Simulation summary

* Sc<sub>2</sub>InAl<sub>2</sub>N<sub>5</sub> (space group I4/mmm), uniaxial strain ∥ [001]: +1%: PBEsol E<sub>strain</sub> 0.848 meV/atom, axial stress under uniaxial loading (tensile positive) 2.682 GPa